crystal; space group; system; theory; remark; result
a-In–Ga–Zn–O with cation ratio In:Ga:Zn = 1:3:6; -; "H atom (neighbours Zn at 1.67 Å (which has 3 O), Zn at 1.74 Å (3 O); nearest O at 2.83 and 2.88 Å) at an O vacancy holding one H (charge +1; as H on metal; the missing O was bonded to 1 Ga and 3 Zn; nearest metals Zn at 1.8 Å, Zn at 1.9 Å, Zn at 2.3 Å, Ga at 2.8 Å and Zn at 3.3 Å)"; HSE06 on r²SCAN geometries; "such values missed their lab check, which had only other elements; a learned potential made the glass"; "²H quadrupolar coupling constant (C_Q) 0.050 MHz; EFG asymmetry parameter η 0.71"
CO₂ adsorbed on Cl-terminated Ge(100)-(2×1) with one Cl per dimer atom; -; intact molecule, surface coverage 0.78 nm^-2; ωB97M-V//r²SCAN+rVV10; not checked against measurements; adsorption energy E_ads (negative = exothermic) -0.39 eV
cubic Sc2O3; Ia-3; interstitial Cl, with the pure elements as reservoirs; rev-vdW-DF2 with HSE06 band edges; "a lower state may be missing; not checked against measurements"; "midgap formation energy 2.72 eV; stable charge state q at midgap EF -1 e"
sapphire (alumina); -; selenium-for-oxygen substitution (Se_O), net spin 1 μB at charge +3 and 0 μB at charge +2, in a metastable form at charge +3 and +2; HSE06; one charge is never the lowest (negative U); "ΔQ (+3/+2) 8.67 amu^½ Å; max. atomic displacement, +3/+2 0.98 angstrom"
Sn substituting for Si at the Σ11 (113)[1-10] symmetric tilt grain boundary in fluorite CoSi₂; -; solute coverage of 1.07 nm⁻²; r²SCAN; not checked against measurements; segregation energy from the same sort of site in bulk CoSi₂ (negative if bound) at the most stable site -0.94 eV
bare GaN(10-10) surface; -; "reaction Zn(C2H5)2(g) → ZnC2H5* + C2H5* (dissociative adsorption; ZnC2H5 goes to the N atom and C2H5 to the Ga atom) at two bonded surface atoms (bare Ga and bare N), 1.32 nm² surface cell"; r²SCAN+rVV10; -; "d_Zn-N (new bond, final state) 1.86 angstrom; d_C-Ga (new bond, final state) 1.98 angstrom"
V_O in TiN(001)/m-ZrO₂(010)/TiN(001) with 5.5×10¹⁴ cm⁻² extra O; -; within the monoclinic ZrO₂ layer, d = 9.4 Å from the electrode's outermost plane, interface 2, 3 Zr neighbours, 9.2×10¹³ cm^-2; r²SCAN; "one site in one model; a lone defect's would differ; not checked against measurements"; "E_f at the electrode's EF (O₂ molecule reference) 5.93 eV; scavenging reaction energy, this site's O to an inner N site of the electrode with the N pushed interface-ward or into the interface, negative if favorable 5.06 eV; O scavenging energy with this site's O substituting at an already empty N site in the electrode (negative = energy gain) 1.07 eV; ΔE for O transfer from this site to the nearest interface (negative = exothermic) 4.06 eV"
monoclinic zirconia; P2₁/c; indium-for-zirconium substitution (In_Zr); r²SCAN with HSE06 band edges; "a further charge may be stable; this method missed its lab check"; only stable charge state -1 e
underdense amorphous InGaZnO₄ of density 5.24 g/cm³; -; "H atom (of a hydroxyl; nearest O at 0.987 and 1.78 Å; its O has In at 2.13 Å (which has 5 O), In at 2.19 Å (6 O)) at interstitial H (charge +1; as a hydroxyl; nearest metals In at 2.6 Å, In at 2.6 Å, In at 2.9 Å, Ga at 3.1 Å and In at 3.1 Å)"; HSE06 on r²SCAN geometries; "such values missed their lab check, which had only other elements; a learned potential made the glass"; "²H quadrupolar coupling constant (C_Q) 0.226 MHz; EFG asymmetry parameter η 0.12"
β-silicon nitride; -; manganese-for-silicon substitution (Mn_Si), 1 × 10^20 defects per cm^3, each with charge -2 and 5 unpaired electrons, no scattering by free carriers, mean over crystal directions; PBEsol (partly with r²SCAN force constants) + T-matrix and Boltzmann transport; "the same calculation in r2SCAN missed its lab check on dopants that give free carriers; the defect's scattering is probably a little low; leaves out scattering by the defect's spin or reorientation; may not be converged in the phonon mesh; this method makes the pure crystal's conductivity far too high"; "lattice thermal conductivity κL at 200 K 84.5 W/mK; lattice thermal conductivity κL at 400 K 49.5 W/mK; lattice thermal conductivity κL at 600 K 36.4 W/mK"
the gas-phase dissociative ionization e⁻ + IrHCl → IrH + Cl⁺ + 2 e⁻; -; -; ωB97M-V//ωB97X-D3(BJ); not checked against measurements; thermodynamic threshold energy at 0 K 16.39 eV
H-terminated Si(100)-(2×1) (one H per dimer atom); -; band of the bend of SiH bonded to three Si (2 modes per cell) at the reacting site after the step Si-H* + HfI4 → Si-HfI3* + HI, cell area 1.2 nm²; rev-vdW-DF2; "not checked against measurements; the product may have lower forms"; infrared band strength per cell for out-of-plane polarisation 0.3 km/mol